DFT results

Crystal; Case; Method; Remark; Result
gas-phase ion-pair formation e⁻ + Nb(OEt)3 → Nb(OEt)2⁺ + OEt⁻ + e⁻; -; r2SCAN-D4//ωB97X-D3(BJ); not checked against measurements; thermochemical threshold energy at 0 K 8.76 eV
gas-phase dissociation Ir(OMe)2⁻ → Ir(OMe) + OCH3⁻; -; ωB97M-V//ωB97X-D3(BJ); not checked against measurements; dissociation energy at 0 K 3.77 eV
the gas-phase reaction HfCl4 + SiH(OSiH3)3 → Hf(Si(OSiH3)3)Cl3 + HCl; "second reactant: a molecular model of a hydride; surface modeled: silica"; PBE0-D3(BJ)//ωB97X-D3(BJ); "not checked against measurements; the new group bends back onto the metal, which a surface may not allow"; reaction enthalpy at 298 K 207.2 kJ/mol
bixbyite In₂O₃; substitutional Pd impurity at the In site, charge +1, on the In site with 6 O at 2.18 Å, atom: O with 1 Pd at 2.03 Å and 3 In at 2.19 to 2.26 Å, 2.0 Å from the defect; r2SCAN; -; "Bader charge of O (ground state) -1.11 e; change in the Bader charge of O (from the perfect crystal) 0.18 e"
SiH2Cl2 adsorbed on Ru(0001), with a full layer of H in fcc hollows; coverage 0.99 per nm², intact; rev-vdW-DF2; not checked against measurements; adsorption energy (negative if bound) -0.32 eV
gas-phase reaction SiCl2I2 → SiCl2 + I2; -; transition-state theory on r2SCAN-D4//PBE0-D3(BJ) with Lindemann falloff; "the same calculation in ωB97M-V missed its lab check on main-group rates; the saddle lies below the separated products; the program warned about an electronic state"; log10 of the rate constant in s⁻¹ (300 °C, in 100 Pa of N2) -12.8
reaction SiH3SiH2* → SiH3* + SiH2* on Si/Ti-terminated C54-TiSi2(131) (axes a < b < c); -; rev-vdW-DF2; "not checked against measurements; an adsorbate has partly split"; reaction energy (each species adsorbed separately) -0.71 eV
the gas-phase dissociation MoO2(OH)2 → MoO(OH)2 + O; -; r2SCAN-D4//ωB97X-D3(BJ); "not checked against measurements; a ground state's spin is unsure"; bond dissociation energy at 0 K 6.87 eV
the aqueous conversion of [CeCl2(H2O)6]²⁺ (square antiprismatic, singlet) to [CeCl2(H2O)7]²⁺ (tricapped trigonal prismatic, singlet); balanced by liquid water; LC-ωPBE-D3(BJ)/SMD//B3LYP-D4 with no outer waters; not checked against measurements; standard Gibbs energy change at 25 °C 15.8 kJ/mol
reaction H2O* + O* → 2 OH* on Si-terminated PtSi(011) (axes b < a < c); -; harmonic transition-state theory on RPBE//rev-vdW-DF2; -; log10 of the backward rate constant in s⁻¹ (300 °C, per site at unit coverages) -6.6
Hdmap adsorbed on Si-terminated NiSi2(111); Hdmap: 1-dimethylamino-2-propanol; rev-vdW-DF2; -; "shortest bond from adsorbate N to surface Si 2.09 Å; C-C bond length within the adsorbate 1.52 Å; C-O bond length within the adsorbate 1.44 Å; longest C-N bond length within the adsorbate 1.50 Å"
unsupported 8-cation-layer ZrO₂ (112) slab cleaved from the tetragonal P42/nmc phase; 1 adsorbed HCl per face per 37 Å² surface unit cell, indices based on a 3.6 × 3.6 × 5.2 Å unit cell; one-shot HSE06 on r2SCAN+rVV10 orbitals and geometries; "not checked against measurements; it may have no barrier to the lower form; only metastable"; "surface energy (mean of both faces, relative to the crystal and free HCl at 0 K) 0.48 J/m²; energy relative to the bulk monoclinic (P21/c) phase and free HCl at 0 K 235.5 meV per cation; energy change from the bare film (per HCl taken up, negative if favorable) -2.595 eV"